- TiP-type HfP: PBEsol formation energy -1.37 eV per atom
- ordered YSc$_{0.5}$Al$_{0.5}$N$_{2}$ (R-3m): PBE formation energy -1.50 eV per atom
- ordered In$_{0.75}$Ga$_{0.25}$Se (P3m1): PET-OMat-S+D3(BJ) (machine-learned potential) formation energy -0.49 eV per atom
- ordered Sn$_{0.5}$Si$_{1.5}$GeC (Pm): RPBE (remark: doubtful: it includes the strain energy of another functional's geometry) formation energy 0.41 eV per atom
- ordered In$_{0.5}$GaAl$_{0.5}$O$_{3}$ (Cm): LDA (remark: doubtful: it includes the strain energy of another functional's geometry) formation energy -2.30 eV per atom
- Cu$_{6}$Zn (R-3m): PET-MAD-S 1.6 (machine-learned potential) formation energy -0.02 eV per atom
- HfV$_{3}$Si$_{4}$Ge$_{4}$ (C222): SevenNet-0 (machine-learned potential) formation energy -0.33 eV per atom
- WReCo2P2 (Pmn21): PBE formation energy -0.39 eV per atom
- Cd$_{6}$Te$_{4}$SSe (Cm): PET-OMat-S (machine-learned potential) formation energy -0.50 eV per atom
- ordered Mg$_{0.5}$Zn$_{0.5}$O (R-3m): PBEsol (remark: doubtful: it includes the strain energy of another functional's geometry) formation energy -2.07 eV per atom
- ordered Sn$_{0.5}$Si$_{0.375}$Ge$_{0.125}$ (Cm): PBE formation energy 0.13 eV per atom
- Ta$_{2}$W$_{3}$Mo$_{2}$ (Fmm2): PBEsol formation energy -0.06 eV per atom
- SrPd$_{2}$PAs (P4mm): PW91 (remark: doubtful: it includes the strain energy of another functional's geometry) formation energy -0.78 eV per atom
- Lu2TaNbO8 (P2): PBEsol (remark: doubtful: it includes the strain energy of another functional's geometry) formation energy -3.27 eV per atom
- AlN: PBE formation energy -1.41 eV per atom [experimental value: formation enthalpy -318 kJ/mol, or -1.648 eV/atom (hexagonal, 298 K)]
- Zn2SSe (Pmc21): PBEsol formation energy -0.73 eV per atom
- BiSbI$_{6}$, free-standing 2D crystal: PET-OMat-S (machine-learned potential) formation energy -0.57 eV per atom
- ordered CsGeICl$_{0.5}$Br$_{1.5}$ (P1): LDA formation energy -1.35 eV per atom
- PbSnI$_{6}$ (R3): MACE-MPA-0+D3(BJ) (machine-learned potential) formation energy -0.78 eV per atom
- ordered PdTe$_{0.25}$Se$_{0.25}$S$_{1.5}$ (P1): r2SCAN (remark: doubtful: it includes the strain energy of another functional's geometry) formation energy -0.32 eV per atom
- CuHfZr (C2/m): SevenNet-l3i5 (machine-learned potential) (remark: doubtful: it relaxed to a cell whose proportions differ from the given one's by over 8%) formation energy -0.10 eV per atom
- Pb$_{6}$S$_{5}$Se (P-3m1): PET-OMat-S (machine-learned potential) formation energy -0.55 eV per atom
- ordered Ga$_{0.5}$Al$_{0.5}$P$_{0.5}$Sb$_{0.5}$ (P3m1): PET-OMat-S (machine-learned potential) formation energy -0.22 eV per atom
- PtCuAl$_{3}$ (P3m1): PBE formation energy -0.60 eV per atom
- LiBiO$_{3}$ (R-3): r²SCAN+rVV10 formation energy -1.35 eV per atom
- ordered InSe$_{0.5}$S$_{0.5}$ (R3m): PBE (remark: doubtful: it includes the strain energy of another functional's geometry) formation energy -0.52 eV per atom
- ordered Zr$_{0.5}$Hf$_{0.5}$O$_{2}$ (Pmmn): PBE (remark: doubtful: it includes the strain energy of another functional's geometry) formation energy -3.46 eV per atom
- Al$_{8}$C$_{3}$SiGe$_{2}$ (Cm): PET-MAD-S 1.6 (machine-learned potential) formation energy 0.08 eV per atom
- BaHCl (P4/nmm): PBEsol formation energy -1.66 eV per atom
- KCl: r2SCAN (remark: doubtful: it includes the strain energy of another functional's geometry) formation energy -2.22 eV per atom [experimental value: formation enthalpy -436.7 kJ/mol (cubic)]
- ordered Mg$_{0.4}$Cd$_{0.2}$Zn$_{0.4}$S (R3m): PBE (remark: doubtful: it includes the strain energy of another functional's geometry) formation energy -0.99 eV per atom
- ordered Hf$_{1.5}$Ti$_{0.5}$MoN$_{3}$ (P-62m): LDA formation energy -1.65 eV per atom